At the DFT (r2SCAN) level, GeSn5C2 in Pmm2 shows a wavenumber of the lowest-lying optical phonon at the Brillouin zone centre (negative if imaginary) of 21.01 1/cm.